Calculated properties

Q: What does r2SCAN give for Ni2Pt3Zn4 (space group C2/m)?
A: The unsigned on-site spin magnetic moment (Ni, w/ SOC) is 0.18 μB.

Q: What does r2SCAN+rVV10 give for TlFeSe2 (space group #12)?
A: The unsigned on-site spin magnetic moment (Fe, w/ SOC) is 3.24 μB.

Task: estimate the r2SCAN result for Hf4Co2Zn5 (space group P2/m).
Answer: unsigned on-site spin magnetic moment (Co, w/ SOC) 0.64 μB

Q: What does r2SCAN give for RbAc2IrO6(O2) (space group P2/m)?
A: The unsigned on-site spin magnetic moment (Ir, w/ SOC) is 0.66 μB.

Task: estimate the r2SCAN result for YFe4Sb12 (space group #204).
Answer: unsigned on-site spin magnetic moment (Fe, w/ SOC) 1.29 μB

Q: What does r2SCAN give for CaRhSb2 (space group #129)?
A: The unsigned on-site spin magnetic moment (Rh, w/ SOC) is 0.27 μB and the total spin magnetic moment with spin-orbit coupling is 0.33 μB per formula unit.

Task: estimate the r2SCAN+rVV10 result for Ba2UCd2As4 (space group #12).
Answer: unsigned on-site spin magnetic moment (U, w/ SOC) 2.01 μB

Task: estimate the r2SCAN result for Mn4Pd7Au (space group P-1).
Answer: unsigned on-site spin magnetic moment (Mn, w/ SOC) 4.14 μB

Q: What does r2SCAN+rVV10 give for KOsCl6 (space group #148)?
A: The unsigned on-site spin magnetic moment (Os, w/ SOC) is 1.52 μB.

Q: What does r2SCAN+U give for CaBiNiO5 (space group P21/c)?
A: The unsigned on-site spin magnetic moment (Ni, w/ SOC) is 1.94 μB.

Task: estimate the r2SCAN result for GdTl (space group #123).
Answer: unsigned on-site spin magnetic moment (Gd, w/ SOC) 7.42 μB

Task: estimate the r2SCAN+U result for Bi2FeHfO6 (space group #14).
Answer: unsigned on-site spin magnetic moment (Fe, w/ SOC) 3.46 μB